Computed values

AgIn$_3$Se$_8$Sn$_2$ (space group No. 160) was studied in r²SCAN+rVV10, where its minimum silver–selenium bond distance d$_{min}$ equals 2.62 Å, its minimum tin–selenium bond distance d$_{min}$ equals 2.71 Å and its minimum indium–selenium bond distance d$_{min}$ equals 2.73 Å. B$_4$Co$_2$Nb (space group No. 71) was studied in r2SCAN meta-GGA, where its enthalpy of formation equals -0.48 eV per atom. Within r²SCAN+U, NiO$_6$Pa$_2$ (space group No. 58) is found to have a minimum nickel–oxygen bond distance d$_{min}$ of 2.06 Å and a minimum protactinium–oxygen bond distance d$_{min}$ of 2.16 Å. Within r²SCAN+U, Co$_3$CrCs$_2$F$_{12}$ (space group No. 166) is found to have a magnetisation μ$_{0M}$ of 0.29 T and a spin polarization at the Fermi level of -100 %. Ti5Co6Pd (space group Cmmm) was studied in r2SCAN meta-GGA, where its C$_{11}$ equals 283 GPa, its C$_{12}$ equals 88.6 GPa, its C$_{13}$ equals 130 GPa, its C$_{22}$ equals 287 GPa, its C$_{23}$ equals 127 GPa and its C$_{33}$ equals 248 GPa. Li$_3$N$_3$NbSr (space group No. 148) was studied in HSE06 hybrid DFT, where its calculated band-gap energy equals 3.25 eV. Within r²SCAN+rVV10, C$_2$H$_{20}$CuLi$_2$N$_6$O$_{22}$P$_6$ (space group No. 2) is found to have a G-modulus of 11.5 GPa, a Young's modulus E of 31.0 GPa, a Poisson ratio of 0.35, a crystal density of 2.16 g/cm3, a hydrostatic bulk modulus of 28.8 GPa and a Ranganathan–Ostoja-Starzewski anisotropy index of 3.8. Within r2SCAN meta-GGA, Ca$_4$GaZn$_2$ (space group No. 166) is found to have a mean atoms-in-molecules (AIM) charge on Ca of 1.24 e, a mean atoms-in-molecules (AIM) charge on Zn of -1.69 e and a mean atoms-in-molecules (AIM) charge on Ga of -1.58 e. Within r²SCAN+rVV10, CaCl$_5$CuRb$_2$ (space group No. 36) is found to have a mean Bader atomic volume of rubidium of 26.6 Å³, a mean Bader atomic volume of calcium of 13.1 Å³, a mean Bader atomic volume of copper of 15.5 Å³ and a mean Bader atomic volume of chlorine of 32.8 Å³. Within r²SCAN+rVV10, Cl$_4$LiNaPb (space group No. 74) is found to have a mean Bader atomic volume of sodium of 9.1 Å³, a mean Bader atomic volume of lithium of 3.9 Å³, a mean Bader atomic volume of lead of 23.6 Å³ and a mean Bader atomic volume of chlorine of 35.3 Å³. CoPdSc$_2$ (space group No. 225) was studied in r2SCAN meta-GGA, where its mean Bader atomic volume of scandium equals 10.8 Å³, its mean Bader atomic volume of cobalt equals 20.6 Å³ and its mean Bader atomic volume of palladium equals 25.5 Å³. Within r2SCAN meta-GGA, Nb3Rh2Ir (space group P4/mmm) is found to have an EFG tensor eigenvalue V$_{zz}$ for Rh of 4.27 ×10²¹ V/m² and an EFG asymmetry parameter η at the Rh site of 0.00.